Calculated properties

According to HSE06, B on Si's site next to C on N's site in Si2N2O (Cmc21) (in its lowest form at each charge) (remark: not checked against measurements) has a defect relaxation volume for q = 0 of -9.7 Å³, a strain derivative of the formation energy in charge state 0 under tensile biaxial strain in the (001) plane of 223 meV/% and a slope of defect formation energy vs. axial tensile strain, uniaxial stress in the [100] direction, q = 0 of 153 meV/%. According to G0W0@ωB97X-D3(BJ)//ωB97X-D3(BJ), gaseous Ir(NMe2) (name: (dimethylamido)iridium) (remark: not checked against measurements) has an electron binding energy of occupied level 13, numbered downward from the highest with degenerate levels taken together of 15.5 eV, an electron binding energy of occupied level 14, numbered downward from the highest with degenerate levels taken together of 15.8 eV, an electron binding energy of occupied level 15, numbered downward from the highest with degenerate levels taken together of 16.3 eV, an electron binding energy of occupied level 16, numbered downward from the highest with degenerate levels taken together of 20.4 eV, an electron binding energy of occupied level 17, numbered downward from the highest with degenerate levels taken together of 23.2 eV and an electron binding energy of occupied level 18, numbered downward from the highest with degenerate levels taken together of 27.8 eV. At the RPBE//rev-vdW-DF2 level, Ni(tmeda)Cl2 adsorbed on Al/Ni-terminated NiAl(110) precovered with 7.3 CH3 per nm² (1.64 nm² cell, tmeda: tetramethylethylenediamine) (remark: the same calculation in rev-vdW-DF2 missed its lab check on clean surfaces; may be bound too weakly, as this method favours another spin) shows an adsorption energy, with more negative values meaning stronger binding of 0.95 eV and a ΔΔE_ads vs. clean surface (positive = weaker binding) of 1.03 eV. According to r2SCAN, the Vac(Zn)-Cu(Zn) associate in wurtzite zinc monoxide (μ_tot(q = -1) = 2 μB, μ_tot(q = -2) = 1 μB, q = -1 in a metastable atomic configuration) (remark: such values missed their lab check) has an emission FWHM at 0 K for hole capture in charge state -2 of 0.31 eV. At the ωB97X-D3(BJ) level, the gas-phase ligand exchange TaH3F2 + SiH4 → TaH4F + SiH3F shows a first reactant's reacting Ta–F bond length of 1.86 Å, a Mayer bond order of the reacting Ta-F bond in the first reactant of 1.06, a Hirshfeld partial charge on the Ta atom of the first reactant of 0.73 e, a length of the reacting Si–H bond in the second reactant of 1.48 Å, a Mayer's bond order for the reacting silicon-hydrogen bond in the second-listed reactant of 0.96 and a net atomic charge of Si in the second reactant from Hirshfeld analysis of 0.29 e. According to rev-vdW-DF2, the band of the C-O stretch of CO bonded to Ru (the lower in wavenumber of 2 such; one mode per cell) at the reacting site after the step Ru(chd)(CO)3 → Ru(chd)(CO)2* + CO (chd = 1,3-cyclohexadiene) on β-Si3N4(0001) covered with NH2 (6.0 nm⁻²) and NH (6.0 nm⁻²) (simulation cell of 1.5 nm²) (remark: such values missed their lab check in r2SCAN+rVV10; the product may have lower forms) has a wave number (harmonic) of 1888 cm-1. At the r2SCAN + transition-state theory with a kT/h prefactor level, a Ge DB (Ge_2Si back-bonded) near SiO2/relaxed Si0.25Ge0.75(001) (0.5 Å into the Si0.25Ge0.75 from interface 2, total charge 0, reaction: Ge• + NH3 → Ge-NH2 + H) (remark: one path at one site in one model; the bonds that change differ from those named; the released atom ends up bonded, not free; not checked against measurements) shows a log10 of the ZPE-corrected reverse rate constant in s⁻¹ at 125 °C of 8.7 and a log10 of the ZPE-corrected reverse rate constant in s⁻¹ at 400 °C of 10.7. At the optB88-vdW//rev-vdW-DF2 level, the reaction AlH(iPr-amd)* → AlH* + iPr-amd* on Al-terminated Ni2Al3(10-11) (iPr-amd: N,N'-diisopropylacetamidinate) (remark: this method puts whole depositions too far uphill) shows a reaction energy E_rxn, non-interacting separate adsorbates of -0.05 eV.